Simulation summary

With r2SCAN meta-GGA, we obtain for an interstitial Ar atom (Ar_i) in titanium carbide in Fm-3m (competing low-energy geometry, Ar_C plus the kicked-out C in an off-lattice position, Ar coordination: 6 Ti + 12 C, d(Ar–nearest ideal C site) = 0.04 Å) (remark: rough, from a coarse k-mesh) a defect relaxation volume of 19.2 Å³. Calculations on an In atom (bonded to 6 O; to 5 O without the defect; 3.76 Å from the defect) at an O vacancy (charge +2; the missing O was bonded to 2 In and 2 Zn; nearest metals Zn at 2.2 Å, In at 2.3 Å, In at 2.5 Å, Zn at 2.5 Å and In at 3.4 Å) in amorphous indium gallium zinc oxide with an atomic ratio of In:Ga:Zn = 10:1:1 with HSE06 on r²SCAN geometries (remark: such values missed their lab check, which had only other elements; a learned potential made the glass) yield a ¹¹⁵In nuclear quadrupole coupling constant (C_Q) of -282 MHz. Calculations on α-Ga2O3 (R-3c) with 1.04 % of the O atoms substituted by Cl, i.e. 6.5×10²⁰ Cl per cm³ (non-SOC calculation, ordered array of neutral impurities, host at its undoped r2SCAN lattice constants) with LAK on r²SCAN geometries (remark: the same calculation in HSE06 missed its lab check) yield a m*_e,opt of the undoped host in the RBA at matched carrier density of 0.377 m₀ and an unscreened free-carrier plasma energy from rigid filling of the undoped host's conduction bands to the same electron concentration of 1.54 eV. Calculations on gaseous Te(NH2)2 (name: diamidotellurium) with binary-encounter-Bethe (BEB) theory on G0W0 levels//ωB97X-D3(BJ) (remark: not checked against measurements) yield an electron ionization (EI) cross-section peak energy of 64 eV. With rev-vdW-DF2//r²SCAN+rVV10, we obtain for InMe3 adsorbed on GaN(0001), with H on three in four of the top Ga atoms (coverage 0.95 per nm², reacted: split into InCH3 (on Ga), CH3 (on Ga) and CH4 (with H from the surface, unbound), 2 In-C bonds opened) (remark: not checked against measurements; the slab has an unscreened polarization field; other products may be lower) an energy of reactive adsorption from the gas phase, negative for exothermic adsorption of -2.71 eV. Calculations on a near-interface Ge dangling-bond defect backed by one Ge and two Si at SiO2 on relaxed Si0.75Ge0.25(001) (0.9 Å into the Si0.75Ge0.25 from interface 1, total charge 0, reaction: Ge• + HCl → Ge-Cl + H) with HISS (remark: one path at one site in one model; the released atom ends up bonded, not free; an end point may not be fully relaxed; the climb out of an intermediate well exceeds this barrier; more than one step, with one saddle converged; the path dips below its start; not checked against measurements) yield an energy barrier from the initial state to the transition state of 0.42 eV. Calculations on Bi on Mg's site in MgAl2O4 spinel in Fd-3m with DD-RSH-CAM (remark: spin-orbit coupling matters here, and is left out; the carriers may be the host's own; a charge may not be stable; the host's gap may be too wide) yield a (2+/3+) thermodynamic transition level above the valence band edge of 2.21 eV and a (2+/3+) thermodynamic transition level below the conduction band edge of 7.03 eV. Calculations on P at the Σ9 (111)/(-1-15)[1-10] asymmetric tilt grain boundary in fcc Cu (substituting for Cu 2.4 Å from the boundary plane, one solute atom per 1.00 nm²) with r2SCAN meta-GGA (remark: this method missed its lab check) yield an impurity segregation energy with respect to the substitutional position in bulk Cu (negative = attractive) of -0.35 eV. Calculations on ferroelectric orthorhombic (Pca2_1) Hf0.5Zr0.5O2(001) sandwiched between short-circuited Si-terminated CoSi2(001) electrodes (8 cation planes thick, ordered alloy, fluorite-type CoSi2 strained to fit the film, abrupt single-domain model, polarization counted from cubic fluorite, with 1/2 H added for each outermost cation at its top interface, polarized away from the top interface, planes counted from the interface that the polarization points away from) with r²SCAN+rVV10 (remark: not checked against measurements; the electrode is strained by up to 5.1%) yield a layer-averaged cation Bader charge (cation layer 7) of 2.66 e and a layer-averaged cation Bader charge (cation layer 8) of 2.30 e. With HISS + transition-state theory with r²SCAN prefactors, we obtain for interstitial H in non-crystalline Ga-Sn oxide of metal ratio Ga:Sn = 1:1 (site mean) (remark: a learned potential made the glass; not checked against measurements; in r2SCAN it would probably ionise first at some sites) a log₁₀ Γ (Γ in s⁻¹), minimum-barrier H hop between metal sites, charge -1, T = 100 °C of -4.8, a log₁₀ Γ (Γ in s⁻¹), minimum-barrier H hop between metal sites, charge -1, T = 250 °C of 0.2 and a log₁₀ Γ (Γ in s⁻¹), minimum-barrier H hop between metal sites, charge -1, T = 400 °C of 3.0. With RPBE + transition-state theory with r²SCAN vibrations, we obtain for Al3Y in P63/mmc (0.2 at% Al above stoichiometry) (remark: the same calculation in r2SCAN missed its lab check on diffusion in compounds; a lower path may exist) a lg D of Y parallel to c at 100 °C, mass-transport diffusivity rather than tracer diffusivity, D in cm² s⁻¹ of -44.7 and a lg D of Y parallel to c at 400 °C, mass-transport diffusivity rather than tracer diffusivity, D in cm² s⁻¹ of -25.5. With rev-vdW-DF2, we obtain for the reaction Ru(CO)4* → Ru(CO)3* + CO* on Al-terminated RuAl(100) precovered with 13.0 H per nm² (1.07 nm² cell) (remark: this method missed its lab check on clean surfaces' barriers; the saddle has no imaginary mode on a rigid slab; the layer rearranges into a higher form than its reference, and a lower one may exist) an E_TS − E(gas-phase reactant) of -2.88 eV and a difference in gas-referenced transition-state energy between the covered and clean surfaces (covered − clean) of 0.17 eV. With GGA-PBEsol, we obtain for the band of the skeletal bend at CH bonded to two C and Ru (mixed with the skeletal bend at Ru bonded to five C and three Rh; bend of CH bonded to two C and Ru; the higher in wavenumber of 2 such; 2 modes per cell) at the reacting site after the step RuCp2 → Ru(C5H5)* + C5H5* on bare Rh(111) (1.0 nm² cell) (remark: not checked against measurements; the product may have lower forms) an absolute IR intensity A per cell (E-field perpendicular to the surface) of 0.5 km/mol. With ωB97M-V//ωB97X-D3(BJ), we obtain for the reactant complex of the gas-phase ligand exchange Cu(acac)2 + SiCl4 → Cu(acac)Cl + SiCl3OC(CH3)(CHC(CH3)(O)) (doublet; acac: acetylacetonate) (remark: not checked against measurements) a ΔH_298 with respect to the isolated reactants of -25.2 kJ mol⁻¹. Calculations on oxygen vacancy near the HfO2/GaAs(110) interface (depth 2.0 Å into a-HfO2 above interface 1, the upper GaAs(110) face, bonded to 3 Hf) with r2SCAN meta-GGA (remark: one site in one model; a metastable level in HSE06; the glass itself may hold the carrier; the same calculation in HSE06 missed its lab check) yield a Fermi level position above the GaAs VBM where the stable charge state changes between -1 and -2 of 0.62 eV. Calculations on the surface reaction of acac ligands with adsorbed H2O2 to adsorbed Hacac and OOH on Pt(111) (Hacac: acetylacetone (enol), acac: acetylacetonate) with r²SCAN+rVV10//rev-vdW-DF2 (remark: not checked against measurements) yield a reaction energy E_rxn, non-interacting separate adsorbates of -0.17 eV. With r2SCAN meta-GGA, we obtain for an O atom (bonded to 2 In and 2 Ga; 3.40 Å from the defect) at interstitial H (charge -1; as a hydroxyl; nearest metals Ga at 2.7 Å, Ga at 2.7 Å, In at 2.8 Å, In at 2.8 Å and Ga at 3.2 Å) in a-InGaO (In:Ga = 3:1) (remark: such values missed their lab check; a learned potential made the glass; metals trap two of the electrons, and in HSE06 such forms are almost never as stable as charge +1; includes a lasting rearrangement of the glass) an oxygen-17 quadrupolar coupling C_Q of -3.01 MHz and a η (EFG) of 0.77. Calculations on C on O's site next to a vacancy of O in α-quartz SiO2 in P3221 (net spin 1 μB at charge +1 and 2 μB at charge 0) with r2SCAN meta-GGA (remark: the spin is unsure; a lower electronic state was found; such values missed their lab check) yield a Franck–Condon shift d_FC in charge state +1, from the geometry of charge state 0 of 2.07 eV and a Franck–Condon shift d_FC in charge state 0, from the geometry of charge state +1 of 2.78 eV. Calculations on an O atom (bonded to 3 Ga; 3.81 Å from the defect) at interstitial H (charge -1; as a hydroxyl; nearest metals Ga at 2.4 Å, Zn at 2.5 Å, Zn at 3.1 Å, Ga at 3.1 Å and Zn at 3.2 Å) in a-GaZnO (Ga:Zn = 2:1) with HSE06 on r²SCAN geometries (remark: such values missed their lab check; a learned potential made the glass; it may ionize in a larger cell; metals trap two of the electrons) yield an oxygen-17 quadrupolar coupling C_Q of 4.89 MHz. Calculations on an O atom (bonded to 1 In and 3 Zn; 3.45 Å from the defect) at an O vacancy holding one H (charge -1; as H on metal; the missing O was bonded to 1 In and 2 Zn; nearest metals Zn at 1.6 Å, Zn at 1.8 Å, In at 1.8 Å, Zn at 2.8 Å and In at 2.9 Å) in amorphous indium gallium zinc oxide with an atomic ratio of In:Ga:Zn = 1:1:4 with r2SCAN meta-GGA (remark: such values missed their lab check; a learned potential made the glass; metals trap two of the electrons, and in HSE06 such forms are almost never as stable as charge +1; the sign means little, as η is near 1) yield an oxygen-17 quadrupolar coupling C_Q of -2.47 MHz and a η (EFG) of 0.92. Calculations on a Ga atom (bonded to 4 O; 3.65 Å from the defect) at an O vacancy (charge 0; the missing O was bonded to 2 Ga and 1 Zn; nearest metals Zn at 1.6 Å, Ga at 1.7 Å, Ga at 1.7 Å, Ga at 3.2 Å and Ga at 3.7 Å) in a-GaZnO (Ga:Zn = 5:1) with LAK on r²SCAN geometries (remark: such values missed their lab check; a learned potential made the glass) yield a ⁷¹Ga NMR quadrupolar coupling parameter C_Q of 14.6 MHz. With HSE06 ΔSCF on r²SCAN+rVV10 geometries, we obtain for a C atom (bonded to 2 H, C and P) of intact adsorbed BuPO3H2 on am-Al2O3 with a surface OH concentration of 7.2 per nm² (adsorbed at an areal density of 0.45/nm²) (remark: not checked against measurements; one small patch, and a learned potential made the glass; the surface is metastable, as it has a lower form) a core-level C 1s binding-energy shift (relative to C bonded to 2 H, C and P in gaseous BuPO3H2) of -0.14 eV. With PBEsol at r²SCAN's lattice, we obtain for the Si–Si complex (Si_C–Si_C) in 4H-silicon carbide (4H polytype, charge +2, Cs symmetry, local vibrational mode: the highest of 3, in a phonon gap) (remark: its lab check passed, but had no case like this) a harmonic vibrational frequency of 648 cm⁻¹. Calculations on missing O atom near the interface of amorphous La2O3 with amorphous HfO2 (0.5 Å into the amorphous HfO2 from interface 1, total charge 0, reaction: the O vacancy + H2 → 2 H on its cations) with HSE06 + transition-state theory with a kT/h prefactor (remark: one path at one site in one model; may include a change elsewhere in the stack; a lower spin state wasn't relaxed; not checked against measurements) yield a zero-point-corrected log10 of the reverse reaction rate in s⁻¹ at 125 °C of -31.4 and a zero-point-corrected log10 of the reverse reaction rate in s⁻¹ at 400 °C of -13.0.